DFT results

LDA predicts that CsCl-type AgF (biaxially strained by +2% in the (001) plane) has a frequency of the lowest Γ-point optical mode (negative values denote imaginary frequencies) of 153.8 1/cm.

PBE predicts that Ba<sub>2</sub>ZrSnO<sub>6</sub> in P4/mmm (under 12 GPa) has a frequency of the lowest Γ-point optical mode (negative values denote imaginary frequencies) of 98.26 1/cm and an average high-frequency dielectric constant of 4.607.